{"compound": "Al2Sc", "space_group": "Fd-3m", "system": "free-standing 0.5 nm thick (100) film, 5 atomic layers, Al-terminated on both faces, 300 K, current along the less conductive in-plane <110> axis", "method": "PBEsol on rescaled r²SCAN geometries", "remark": "not checked against measurements", "Sharvin conductance per unit width with E_F shifted by -0.2 eV [G₀/nm]": 4.10, "Sharvin conductance per unit width with E_F shifted by -0.1 eV [G₀/nm]": 3.72, "Sharvin conductance per unit width with E_F shifted by +0.1 eV [G₀/nm]": 2.07, "Sharvin conductance per unit width with E_F shifted by +0.2 eV [G₀/nm]": 2.18}
{"compound": "Mo3Si", "space_group": "Pm-3n", "system": "free-standing 0.74 nm thick (111) film, 11 atomic layers, both faces Si-terminated, 300 K, current along [1-21]", "method": "r²SCAN", "remark": "not checked against measurements", "width-normalized ballistic conductance [G₀/nm]": 3.27, "ballistic conductance per unit cross-sectional area [×10¹⁵ S/m²]": 0.342, "ratio of ballistic conductance per cross-sectional area to that of the bulk": 0.430, "fraction of bulk conductivity at the same constant scattering time": 0.116}